Computed values

the aqueous cleavage of the Si-Si bond of SiH-Si across the dimer of a nine-atom cage cut from Si(100) and capped with H (a cluster model of silicon) by OH⁻, 3 further explicit waters, etchant at 1 mol/L, associative path by LC-ωPBE-D3(BJ)/SMD//B3LYP-D4 (remark: this method missed its lab check) => ΔG(separated reactants → reactant complex) at 25 °C 31.8 kJ/mol, free energy of the Si–O bond-forming transition state TS1 relative to the isolated reactants at 25 °C 56.5 kJ/mol, Gibbs free energy of the first intermediate (adduct) relative to the separated reactants at 25 °C 46.4 kJ/mol, G_rel of the second TS (Si–Si bond rupture, 25 °C, zero at the isolated reactants) 62.4 kJ/mol, ΔG of the second intermediate vs. separated reactants (bond broken, new group bound to the center, 25 °C) 28.2 kJ/mol, G_rel of the 3rd TS (H transfer, T = 25 °C, zero at separated reactants) 33.6 kJ/mol
the aqueous cleavage of the Zr-O bond of ZrF3-OZr(OH)3 (a cluster model of ZrO2) by H3PO4, 3 further explicit waters, etchant at 1 mol/L, a path on which the metal first binds the new group by ωB97M-V/C-PCM//B3LYP-D4 (remark: this method missed its lab check; includes the metal's uptake of water; the metal may hold too few waters; forms with a further bridge, which can be much lower, were left out) => ΔG(separated reactants → reactant complex) at 25 °C -118.5 kJ/mol, free energy of the Zr–O bond-forming transition state TS1 relative to the isolated reactants at 25 °C -105.5 kJ/mol, Gibbs energy change at 25 °C from the separated reactants to the first intermediate (bond uncleaved, metal bearing a new group other than water) -177.0 kJ/mol, G_rel of the 2nd TS (2 H transfers, T = 25 °C, zero at isolated reactants) -102.0 kJ/mol, relative free energy of the bond-intact second intermediate bearing a new non-aqua ligand on the metal (25 °C, sum of isolated reactants set to zero) -156.5 kJ/mol, Gibbs energy ΔG of transition state 3 (zirconium–oxygen bond formation) at 25 °C with respect to the reactants at infinite separation -117.2 kJ/mol
aqueous cleavage of the Ga-O bond of Ga(OH)2(H2O)-OIn(OH)2(H2O) (a cluster model of an oxide of In, Ga, Zn or Sn, such as IGZO or ITO) by HF2⁻, 3 extra explicit H2O, [etchant] = 1 M, incoming ligand coordinates to the metal first by ωB97M-V/C-PCM//B3LYP-D4 (remark: this method missed its lab check; includes the metal's uptake of water; the metal may hold too few waters; forms with a further bridge, which can be much lower, were left out) => ΔG(separated reactants → reactant complex) at 25 °C -63.4 kJ/mol, free energy of the Ga–F bond-forming transition state TS1 relative to the isolated reactants at 25 °C -54.0 kJ/mol, Gibbs energy change at 25 °C from the separated reactants to the first intermediate (bond uncleaved, metal bearing a new group other than water) -55.9 kJ/mol, Gibbs energy at 25 °C of the second transition state, where the gallium–fluorine bond forms, referenced to infinitely separated reactants -50.9 kJ/mol, relative free energy of the bond-intact second intermediate bearing a new non-aqua ligand on the metal (25 °C, sum of isolated reactants set to zero) -69.2 kJ/mol, ΔG(separated reactants → product complex) at 25 °C -60.7 kJ/mol
Si–N bond-breaking reaction between H₂SO₄ and SiF₃-NHSiH₃ (silicon nitride in the cluster approximation) under aqueous conditions, 3 extra explicit H2O, [preassociated etchant] = 1 M, associative mechanism by ωB97M-V/C-PCM//B3LYP-D4 (remark: this method missed its lab check) => ΔG(separated reactants → reactant complex) at 25 °C 31.4 kJ/mol, free energy of the Si–O bond-forming transition state TS1 relative to the isolated reactants at 25 °C 41.2 kJ/mol, Gibbs free energy of the first intermediate (adduct) relative to the separated reactants at 25 °C 32.1 kJ/mol, Gibbs energy ΔG of transition state 2 (transfer of hydrogen) relative to the infinitely separated reactants at 25 °C 30.7 kJ/mol, ΔG(separated reactants → adduct Int2) at 25 °C 1.5 kJ/mol, ΔG(separated reactants → product complex) at 25 °C -36.2 kJ/mol
HCl-mediated Si–O bond scission in the SiO₂ model cluster Si(OH)₂F-OSi(OH)₃ in water, 3 extra explicit H2O, [preassociated etchant] = 1 M, associative mechanism by ωB97M-V/C-PCM//B3LYP-D4 (remark: this method missed its lab check) => ΔG(separated reactants → reactant complex) at 25 °C 2.2 kJ/mol, ΔG of the adduct intermediate with respect to the separate reactants at 25 °C 70.9 kJ/mol, Gibbs free energy of TS2 (Si–O bond cleavage) relative to the separated reactants at 25 °C 78.4 kJ/mol, ΔG(separated reactants → product complex) at 25 °C 60.2 kJ/mol
the aqueous cleavage of the Si-O bond of Si(OH)2-O in the ring Si(OH)2O(Si(OH)2O)2 (a cluster model of strained SiO2) by HF2⁻, 3 further explicit waters, etchant at 1 mol/L, associative path by r2SCAN-D4/SMD//B3LYP-D4 (remark: this method missed its lab check) => ΔG(separated reactants → reactant complex) at 25 °C -28.8 kJ/mol, free energy of the Si–F bond-forming transition state TS1 relative to the isolated reactants at 25 °C 19.2 kJ/mol, ΔG of the adduct intermediate with respect to the separate reactants at 25 °C 6.9 kJ/mol, ΔG(TS2, Si–O cleavage + H transfer) vs. separated reactants at 25 °C 14.7 kJ/mol, ΔG(separated reactants → product complex) at 25 °C -23.8 kJ/mol
aqueous scission of the silicon–germanium bond in SiH₂(GeH₃)-GeH₃ (a molecular model for SiGe) by HF in the presence of H₃O⁺, extra explicit H2O: 3, etchant: 1 mol/L, preassociated, pathway: direct, no adduct by ωB97M-V/SMD//B3LYP-D4 (remark: this method missed its lab check) => ΔG(separated reactants → reactant complex) at 25 °C 28.3 kJ/mol, G_rel of the TS (Si–F formation + Si–Ge scission + 3 H transfers, 25 °C, zero at isolated reactants) 125.0 kJ/mol, ΔG(separated reactants → product complex) at 25 °C -39.4 kJ/mol
F⁻ attack on SiH₃-Cl in water with cleavage of the Si–Cl bond, associative pathway, 3 additional explicit waters, etchant concentration 1 mol/L by DLPNO-CCSD(T)/CBS//B3LYP-D4 plus ωB97M-V/SMD solvation (remark: this method missed its lab check) => ΔG(separated reactants → reactant complex) at 25 °C 31.4 kJ/mol, ΔG of the adduct intermediate with respect to the separate reactants at 25 °C -26.8 kJ/mol, ΔG(separated reactants → product complex) at 25 °C -32.5 kJ/mol
HBr-mediated Ga–Sb bond scission in the GaSb model cluster GaCl₂(H₂O)-SbH₂ in water, microsolvated by 3 additional H2O, c(preassociated etchant) = 1 mol/L, entering ligand first adds to the metal center by ωB97M-V/SMD//B3LYP-D4 (remark: this method missed its lab check; a structure keeps a stray imaginary mode; includes the metal's uptake of water; the metal may hold too few waters) => ΔG(separated reactants → reactant complex) at 25 °C 10.2 kJ/mol
Si–N scission of a water-solvated silicon nitride cluster (Si(NH₂)₃-NHSiH₃) by H₃PO₄ in combination with the H₃O⁺ cation, 3 extra explicit H2O, [preassociated etchant] = 1 M, associative mechanism by ωB97M-V/SMD//B3LYP-D4 (remark: this method missed its lab check) => ΔG(separated reactants → reactant complex) at 25 °C -44.1 kJ/mol, free energy of the Si–O bond-forming transition state TS1 relative to the isolated reactants at 25 °C -31.8 kJ/mol, Gibbs free energy of the first intermediate (adduct) relative to the separated reactants at 25 °C -108.1 kJ/mol, Gibbs energy ΔG of transition state 2 (transfer of hydrogen) relative to the infinitely separated reactants at 25 °C -86.9 kJ/mol, ΔG(separated reactants → adduct Int2) at 25 °C -102.2 kJ/mol, Gibbs energy ΔG of transition state 3 (silicon–oxygen bond formation) at 25 °C with respect to the reactants at infinite separation -79.2 kJ/mol
aqueous cleavage of the Si-O bond of Si(OSi(OH)3)2F-OSi(OH)3 (a cluster model of SiO2) by OH⁻, associative pathway, 3 additional explicit waters, etchant concentration 1 mol/L by ωB97M-V/SMD//B3LYP-D4 (remark: this method missed its lab check) => ΔG(separated reactants → reactant complex) at 25 °C -51.0 kJ/mol, ΔG at 25 °C from the separated reactants to the first transition state (Si–O bond formation with hydrogen transfer) 5.6 kJ/mol, ΔG of the adduct intermediate with respect to the separate reactants at 25 °C -40.4 kJ/mol, Gibbs free energy of TS2 (Si–O bond cleavage) relative to the separated reactants at 25 °C -14.1 kJ/mol, ΔG(separated reactants → product complex) at 25 °C -41.8 kJ/mol
the aqueous cleavage of the Si-O bond of SiH-O at a corner of the cage Si4O6, whose other corners bear H (a cluster model of hydrogen silsesquioxane) by OH⁻, 3 further explicit waters, etchant at 1 mol/L, associative path by ωB97M-V/SMD//B3LYP-D4 (remark: this method missed its lab check) => ΔG(separated reactants → reactant complex) at 25 °C 40.0 kJ/mol, Gibbs free energy of the first intermediate (adduct) relative to the separated reactants at 25 °C 32.3 kJ/mol, ΔG(separated reactants → adduct Int2) at 25 °C -33.0 kJ/mol, relative Gibbs energy of TS3 (Si-O scission, 25 °C, separated reactants = 0) -25.6 kJ/mol, ΔG(separated reactants → product complex) at 25 °C -90.1 kJ/mol
H₂PO₄⁻ attack on a Si(OH)F₂-OSiH₃ cluster representing SiO₂ with Si–O bond rupture in aqueous medium, associative pathway, 3 additional explicit waters, etchant concentration 1 mol/L by ωB97M-V/C-PCM//B3LYP-D4 (remark: this method missed its lab check) => ΔG(separated reactants → reactant complex) at 25 °C -2.8 kJ/mol, free energy of the Si–O bond-forming transition state TS1 relative to the isolated reactants at 25 °C 3.3 kJ/mol, ΔG of the adduct intermediate with respect to the separate reactants at 25 °C -5.0 kJ/mol, ΔG(TS2, Si–O cleavage + H transfer) vs. separated reactants at 25 °C 30.2 kJ/mol, ΔG(separated reactants → product complex) at 25 °C 9.5 kJ/mol
Si-Cl cleavage by H2O(l) in SiCl₂(OH)-Cl, neat H₂O, associative path, 3 added explicit H₂O by PBE0-D3(BJ)/SMD//B3LYP-D4 (remark: this method missed its lab check) => ΔG(separated reactants → reactant complex) at 25 °C 3.0 kJ/mol, free energy of the Si–O bond-forming transition state TS1 relative to the isolated reactants at 25 °C 39.1 kJ/mol, Gibbs free energy of the first intermediate (adduct) relative to the separated reactants at 25 °C 18.2 kJ/mol, ΔG(separated reactants → adduct Int2) at 25 °C 4.1 kJ/mol, relative Gibbs energy of TS3 (Si-Cl scission, 25 °C, separated reactants = 0) 5.7 kJ/mol, ΔG(separated reactants → product complex) at 25 °C -41.2 kJ/mol
aqueous cleavage of the Si-O bond of Si(OH)2-O in the ring Si(OH)2O(Si(OH)2O)2 (a cluster model of strained SiO2) by water (helped by H3PO4), associative pathway, 3 additional explicit waters, etchant concentration 1 mol/L by ωB97M-V/C-PCM//B3LYP-D4 (remark: this method missed its lab check) => ΔG(separated reactants → reactant complex) at 25 °C 20.5 kJ/mol, free energy of the Si–O bond-forming transition state TS1 relative to the isolated reactants at 25 °C 36.3 kJ/mol, ΔG of the adduct intermediate with respect to the separate reactants at 25 °C 38.0 kJ/mol, Gibbs free energy of TS2 (Si–O bond cleavage with 3 H transfers) relative to the separated reactants at 25 °C 75.1 kJ/mol, ΔG(separated reactants → product complex) at 25 °C 35.2 kJ/mol
aqueous cleavage of the Si-H bond of Si(OSiH3)3-H (a cluster model of silicon's native oxide) by F⁻ with NH4⁺, 3 extra explicit H2O, [preassociated etchant] = 1 M, associative mechanism by PBE0-D3(BJ)/SMD//B3LYP-D4 (remark: this method missed its lab check) => ΔG(separated reactants → reactant complex) at 25 °C 27.7 kJ/mol, free energy of the Si–F bond-forming transition state TS1 relative to the isolated reactants at 25 °C 43.9 kJ/mol, ΔG of the adduct intermediate with respect to the separate reactants at 25 °C 35.5 kJ/mol, ΔG‡ of TS2 measured from the separated reactants at 25 °C (Si–H scission and 2 H transfers) 72.3 kJ/mol, ΔG(separated reactants → product complex) at 25 °C -43.2 kJ/mol
aqueous Mo–O hydrolysis (cluster: MoO₂(OH)-OMoO₂OH, model for: MoO₃, reagent: H2O, assisting species: NH₃), reactants plus 3 explicit H2O, etchant conc. 1 M, hydrolysis route by PBE0-D3(BJ)/SMD//B3LYP-D4 (remark: this method missed its lab check; includes the metal's uptake of water; the metal may hold too few waters; forms with a further bridge, which can be much lower, were left out) => ΔG(separated reactants → reactant complex) at 25 °C -81.0 kJ/mol, Gibbs energy of the transition state relative to the separated reactants (Mo-O breaks and H transfer, 25 °C) -37.1 kJ/mol, ΔG(separated reactants → product complex) at 25 °C -54.7 kJ/mol
the aqueous cleavage of the Si-O bond of Si(OH)2F-OSiH3 (a cluster model of SiO2) by acid hydrolysis with H3O⁺, 1 further explicit water, etchant at 1 mol/L, associative path by DLPNO-CCSD(T)/CBS//B3LYP-D4 plus ωB97M-V/SMD solvation (remark: this method missed its lab check; with so few waters the separated reactants lie too high, so the etchant seems too reactive) => ΔG(separated reactants → reactant complex) at 25 °C 26.0 kJ/mol, ΔG of the adduct intermediate with respect to the separate reactants at 25 °C 77.9 kJ/mol, ΔG(separated reactants → product complex) at 25 °C 49.9 kJ/mol
wet-chemical oxidation of SiGe by aqueous H₂O₂ as modeled at the Si-Si bond of the SiH(GeH₃)₂-SiH₃ cluster, oxidation in a single elementary step, 1 molar etchant, 3 more waters included explicitly by LC-ωPBE-D3(BJ)/SMD//B3LYP-D4 (remark: this method missed its lab check) => ΔG(separated reactants → reactant complex) at 25 °C 27.8 kJ/mol, Gibbs energy of the transition state relative to the separated reactants (2 Si-O bonds form, Si-Si breaks, O-O breaks and 4 H transfers, 25 °C) 153.2 kJ/mol, ΔG(separated reactants → product complex) at 25 °C -445.9 kJ/mol
aqueous Si–Si hydrolysis of the silicon model cluster SiH₂(OH)–SiH₂F, neat H₂O, associative path, 3 added explicit H₂O by ωB97M-V/SMD//B3LYP-D4 (remark: this method missed its lab check) => ΔG(separated reactants → reactant complex) at 25 °C 13.0 kJ/mol, G_rel of the 1st TS (Si–O formation with 2-fold H transfer, 25 °C, separated reactants as reference) 76.4 kJ/mol, ΔG of the adduct intermediate with respect to the separate reactants at 25 °C 70.7 kJ/mol, ΔG(TS2) vs. separated reactants (Si–Si cleavage, 2 H transfers, 25 °C) 99.5 kJ/mol, ΔG(separated reactants → product complex) at 25 °C -106.1 kJ/mol
the aqueous cleavage of the Si-O bond of SiF3-OPO(OH)2 (a cluster model of phosphosilicate glass) by water (helped by H3PO4), 3 further explicit waters, etchant at 1 mol/L, associative path by r2SCAN-D4/SMD//B3LYP-D4 (remark: this method missed its lab check) => ΔG(separated reactants → reactant complex) at 25 °C -13.8 kJ/mol, free energy of the Si–O bond-forming transition state TS1 relative to the isolated reactants at 25 °C -9.8 kJ/mol, Gibbs free energy of the first intermediate (adduct) relative to the separated reactants at 25 °C -25.1 kJ/mol, Gibbs energy ΔG of transition state 2 (transfer of hydrogen) relative to the infinitely separated reactants at 25 °C -17.1 kJ/mol, ΔG(separated reactants → adduct Int2) at 25 °C -41.1 kJ/mol, relative Gibbs energy of TS3 (Si-O scission, 25 °C, separated reactants = 0) -19.5 kJ/mol
Si-Si bond cleavage in SiH(SiH₃)₂-SiH₃ (a cluster model of silicon) by HCl in aqueous solution, extra explicit H2O: 3, etchant: 1 mol/L, preassociated, pathway: direct, no adduct by LC-ωPBE-D3(BJ)/SMD//B3LYP-D4 (remark: this method missed its lab check) => ΔG(separated reactants → reactant complex) at 25 °C 27.7 kJ/mol, Gibbs energy of the transition state relative to the separated reactants (Si-Cl forms, Si-Si breaks and H transfer, 25 °C) 146.7 kJ/mol, ΔG(separated reactants → product complex) at 25 °C -9.6 kJ/mol
aqueous-phase rupture of the Si–O linkage in Si(OSiH₃)(OH)₂-OSiH₃, a cluster mimicking SiO₂, by a pair of HF molecules, 3 extra explicit H2O, [preassociated etchant] = 1 M, associative mechanism by ωB97M-V/C-PCM//B3LYP-D4 (remark: this method missed its lab check) => ΔG(separated reactants → reactant complex) at 25 °C 36.3 kJ/mol, ΔG at 25 °C from the separated reactants to the first transition state (Si–F bond formation with hydrogen transfer) 70.2 kJ/mol, Gibbs free energy of the first intermediate (adduct) relative to the separated reactants at 25 °C 52.6 kJ/mol, ΔG(separated reactants → adduct Int2) at 25 °C 44.4 kJ/mol, relative Gibbs energy of TS3 (Si-O scission, 25 °C, separated reactants = 0) 44.9 kJ/mol, ΔG(separated reactants → product complex) at 25 °C 17.2 kJ/mol
aqueous cleavage of the Si-Si bond of SiF-Si at a corner of a ten-atom cage cut from silicon and capped with H, as on a (111) face (a cluster model of silicon) by F⁻, associative pathway, 3 additional explicit waters, etchant concentration 1 mol/L by LC-ωPBE-D3(BJ)/SMD//B3LYP-D4 (remark: this method missed its lab check) => ΔG(separated reactants → reactant complex) at 25 °C 36.9 kJ/mol, Gibbs free energy of the first intermediate (adduct) relative to the separated reactants at 25 °C 38.2 kJ/mol, ΔG of the second intermediate vs. separated reactants (bond broken, new group bound to the center, 25 °C) 84.9 kJ/mol, ΔG(INT3) vs. separated reactants (bond broken, new group on the center, 25 °C) 90.2 kJ/mol, free energy of the H-transfer transition state TS4 relative to the isolated reactants at 25 °C 86.3 kJ/mol, ΔG(separated reactants → product complex) at 25 °C -49.1 kJ/mol
aqueous cleavage of the Ge-O bond of GeH(GeH3)2-OH (a cluster model of germanium) by HF with H3O⁺, 3 extra explicit H2O, [preassociated etchant] = 1 M, associative mechanism by PBE0-D3(BJ)/SMD//B3LYP-D4 (remark: this method missed its lab check) => ΔG(separated reactants → reactant complex) at 25 °C 6.8 kJ/mol, ΔG of the adduct intermediate with respect to the separate reactants at 25 °C 12.7 kJ/mol, ΔG(separated reactants → product complex) at 25 °C -3.0 kJ/mol
H₂PO₄⁻ attack on a Hf(OH)₃-OHf(OH)₃ cluster representing HfO₂ with Hf–O bond rupture in aqueous medium, 3 extra explicit H2O, [etchant] = 1 M, incoming ligand coordinates to the metal first by ωB97M-V/SMD//B3LYP-D4 (remark: this method missed its lab check; includes the metal's uptake of water; the metal may hold too few waters; forms with a further bridge, which can be much lower, were left out) => ΔG(separated reactants → reactant complex) at 25 °C -57.6 kJ/mol, Gibbs energy change at 25 °C from the separated reactants to the first intermediate (bond uncleaved, metal bearing a new group other than water) -79.8 kJ/mol, relative free energy of the bond-intact second intermediate bearing a new non-aqua ligand on the metal (25 °C, sum of isolated reactants set to zero) -129.3 kJ/mol, ΔG(separated reactants → TS3) at 25 °C with 2 H transfers in TS3 -75.3 kJ/mol, IM3 free energy (ΔG) measured from the separate reactants at 25 °C with a new group other than water attached to the metal before bond cleavage -115.1 kJ/mol, ΔG(TS4) vs. separated reactants (Hf–O cleavage, 25 °C) -56.2 kJ/mol
Si–C bond-breaking reaction of Si(OH)₃-CH(SiH₃)₂ (a cluster modeling SiC or SiCO) with OH⁻ in water, associative pathway, 3 additional explicit waters, etchant concentration 1 mol/L by PBE0-D3(BJ)/SMD//B3LYP-D4 (remark: this method missed its lab check) => ΔG(separated reactants → reactant complex) at 25 °C -14.6 kJ/mol, free energy of the Si–O bond-forming transition state TS1 relative to the isolated reactants at 25 °C 50.8 kJ/mol, ΔG of the adduct intermediate with respect to the separate reactants at 25 °C 27.9 kJ/mol, Gibbs free energy of TS2 (Si–C bond cleavage with H transfer) relative to the separated reactants at 25 °C 66.2 kJ/mol, ΔG(separated reactants → product complex) at 25 °C -81.9 kJ/mol
H₃PO₄-assisted hydrolysis of the Si–O bond in the silicon oxynitride cluster model SiF₃-OSi(NH₂)₃ in aqueous solution, associative pathway, 3 additional explicit waters, etchant concentration 1 mol/L by ωB97M-V/SMD//B3LYP-D4 (remark: this method missed its lab check) => ΔG(separated reactants → reactant complex) at 25 °C 4.1 kJ/mol, Gibbs free energy of the first intermediate (adduct) relative to the separated reactants at 25 °C -8.6 kJ/mol, Gibbs energy at 25 °C of the second transition state, where the silicon–oxygen bond forms, referenced to infinitely separated reactants 7.1 kJ/mol, ΔG(separated reactants → adduct Int2) at 25 °C -23.6 kJ/mol, Gibbs free energy change for forming the third intermediate (adduct) from the isolated reactants at 25 °C -24.7 kJ/mol, ΔG for forming the fourth intermediate, an adduct, from the isolated reactants at 25 °C 1.5 kJ/mol
the aqueous cleavage of the Nb-O bond of NbO(OH)2-ONbO(OH)2 (a cluster model of Nb2O5) by H2O2 (keeping its O-O bond), 3 further explicit waters, etchant at 1 mol/L, a path on which the metal first binds the new group by ωB97M-V/SMD//B3LYP-D4 (remark: this method missed its lab check; includes the metal's uptake of water; the metal may hold too few waters; forms with a further bridge, which can be much lower, were left out) => ΔG(separated reactants → reactant complex) at 25 °C 3.7 kJ/mol, Gibbs energy change at 25 °C from the separated reactants to the first intermediate (bond uncleaved, metal bearing a new group other than water) -12.0 kJ/mol, Gibbs energy ΔG of transition state 2 (transfer of hydrogen) relative to the infinitely separated reactants at 25 °C -3.6 kJ/mol, relative free energy of the bond-intact second intermediate bearing a new non-aqua ligand on the metal (25 °C, sum of isolated reactants set to zero) -10.8 kJ/mol, IM3 free energy (ΔG) measured from the separate reactants at 25 °C with a new group other than water attached to the metal before bond cleavage -17.7 kJ/mol, ΔG(separated reactants → product complex) at 25 °C -21.3 kJ/mol
Ga–O cleavage of [Ga(OH)₃-OSi(OH)₃]⁻(aq) by OH⁻(aq) (Ga silicate cluster model), reactants plus 3 explicit H2O, etchant conc. 1 M, hydrolysis route by ωB97M-V/C-PCM//B3LYP-D4 (remark: this method missed its lab check; continuum solvation is poor at so high a charge; includes the metal's uptake of water; the metal may hold too few waters; forms with a further bridge, which can be much lower, were left out) => ΔG(separated reactants → reactant complex) at 25 °C -7.1 kJ/mol, Gibbs free energy of activation for Ga–O bond cleavage at 25 °C relative to the separated reactants 29.1 kJ/mol, ΔG(separated reactants → product complex) at 25 °C 10.5 kJ/mol
aqueous Si–O hydrolysis (cluster: Si(OSiH₃)₂F-OSiH₃, model for: SiO₂, reagent: H2O, assisting species: H₃PO₄), associative pathway, 3 additional explicit waters, etchant concentration 1 mol/L by PBE0-D3(BJ)/SMD//B3LYP-D4 (remark: this method missed its lab check) => ΔG(separated reactants → reactant complex) at 25 °C 29.3 kJ/mol, free energy of the Si–O bond-forming transition state TS1 relative to the isolated reactants at 25 °C 63.6 kJ/mol, Gibbs free energy of the first intermediate (adduct) relative to the separated reactants at 25 °C 49.3 kJ/mol, ΔG(separated reactants → adduct Int2) at 25 °C 59.7 kJ/mol, Gibbs free energy change for forming the third intermediate (adduct) from the isolated reactants at 25 °C 61.4 kJ/mol, ΔG(separated reactants → product complex) at 25 °C 38.6 kJ/mol
hydrolysis of the Si–N bond in the silicon nitride cluster model Si(OH)₃-NH₂ by water in aqueous solution, neat H₂O, associative path, 4 added explicit H₂O by PBE0-D3(BJ)/SMD//B3LYP-D4 (remark: this method missed its lab check) => ΔG(separated reactants → reactant complex) at 25 °C 4.5 kJ/mol, ΔG at 25 °C from the separated reactants to the first transition state (Si–O bond formation with hydrogen transfer) 47.7 kJ/mol, Gibbs free energy of the first intermediate (adduct) relative to the separated reactants at 25 °C 45.3 kJ/mol, ΔG(separated reactants → adduct Int2) at 25 °C -4.8 kJ/mol, relative Gibbs energy of TS3 (Si-N scission, 25 °C, separated reactants = 0) 10.7 kJ/mol, ΔG(separated reactants → product complex) at 25 °C -29.7 kJ/mol